First-principles data

A (213̄1) slab of Hf₂MoAl₃ (R3̄m) was studied in r2SCAN, where its work function φ equals 3.9 eV.
Within r2SCAN, a (331) slab of ScZrOs₂ (Fm3̄m) is found to have a work function φ of 4.0 eV.
A (112) slab of MoPd₇ (I4/mmm) was studied in r2SCAN, where its work function φ equals 4.8 eV.
The (12-34) surface of MgZr5Ru6 (P-3m1) was studied in r2SCAN, where its work function φ equals 3.5 eV.
A (131) slab of CaCoSi₂ (Cmcm) (ISPIN = 1) was studied in r2SCAN, where its work function φ equals 3.9 eV.
A (213̄0) slab of Lu₂CoAl₃ (P6₃/mmc) was studied in r2SCAN, where its work function φ equals 3.6 eV.
Within r2SCAN, a (100) slab of CaBe2Ge2-type PrNi₂As₂ (ISPIN = 1) is found to have a work function φ of 4.0 eV.
Within r2SCAN, a (101̄1) slab of YScB₄ (P6/mmm) is found to have a work function φ of 3.3 eV.